In$_5$Y$_3$ (Cmcm) / linear response in r2SCAN / electron-phonon coupling λ in r2SCAN, with any correction for spin-orbit coupling: 0.38
In$_2$OY$_6$ (Fm$\bar{3}$m) / r2SCAN+rVV10 / share of sunlight that a flat surface absorbs: 46 % / transmittance of daylight through a film 200 nm thick: 0.00 % / plasmonic quality −ε1/ε2 at 555 nm: 0.29 / reflectance at 555 nm: 53 %
Fe$_2$Li$_4$O$_{10}$Si$_3$ (C2/c) / r2SCAN+U / density: 3.08 g/cm³ / energy above competing phases: 24 meV/atom
Hf$_3$N$_4$Na (P6$_3$/mmc) / r2SCAN / spin polarisation of the current, negative for the minority spin: 0.00 % / lowest plasma frequency of any direction: 0.75 eV / highest plasma frequency of any direction: 4.07 eV / resistivity times mean free path: 26.1 10⁻¹⁶ Ω m² / resistivity times mean free path, along the best axis: 17.7 10⁻¹⁶ Ω m² / resistivity times mean free path, along the worst axis: 519.7 10⁻¹⁶ Ω m²
Fe$_3$NiP$_2$ (P$\bar{6}$2m) / r2SCAN / magnetic moment: 0.00 μB per atom
BiIn$_2$Sb (I$\bar{4}$2d) / r2SCAN+rVV10 / transmittance of daylight through a film 10 nm thick: 36 % / plasmonic quality −ε1/ε2 at 633 nm: 0.00 / reflectance at 633 nm: 43 % / contrast of the reflectance between polarisations at 633 nm: 1 points / mean ε2 of the transitions between bands from 800 to 2500 nm: 9.8 / mean absorption of a small sphere in water from 700 to 1350 nm: 3.16 μm² per μm³
InNZr$_3$ (Pm$\bar{3}$m) / r2SCAN / root-mean-square Fermi velocity: 2.12 10⁵ m/s / plasma frequency along a: 2.24 eV / plasma frequency along b: 2.24 eV / plasma frequency along c: 2.24 eV
Ir$_2$PY (I4$_1$/amd) / PBEsol / magnetic moment: 0.00 μB per atom
AuSi (P6$_3$/mmc), (11$\bar{2}$4) surface / r2SCAN / surface energy: 0.35 J/m²
rock-salt MnTe (Fm$\bar{3}$m) / HSE06 / theoretical band gap: 0.93 eV; vs experimental value: MnTe (NiAs type, P63/mmc): band gap = 1.27 eV
Nb$_2$PS$_{10}$ (P2$_1$2$_1$2) / HSE06 (remark: or more) / hole mass in HSE06, in the heaviest direction: 50 mₑ
As$_3$GaIn$_2$ (I$\bar{4}$m2), gap: G0W0, wavelength: 193, period: 100, width: 30, height: 150 / Meep, on r2SCAN+rVV10 with the gap of G0W0@r2SCAN / wire-grid extinction ratio at 193 nm: 19.5 dB / wire-grid transmittance at 193 nm: 35 %
Sc2SnTe4 (C2/m) / r2SCAN / bulk modulus: 33 GPa
LaZn2PN4 (I-42m), element: N, hole: whole / r2SCAN, with a whole hole / first inflection of the N K edge with a whole hole: 398.5 eV / first peak of the N K edge with a whole hole: 399.1 eV / cross-section at the first peak of the N K edge with a whole hole: 1.211 Mb / tallest peak of the N K edge with a whole hole: 403.3 eV
Ca$_3$Ga$_2$Zn$_3$ (Cmcm) / r2SCAN / formation energy: -0.41 eV per atom
ZrNbC2 (R-3m) / linear response in r2SCAN / electron-phonon coupling λ: 0.64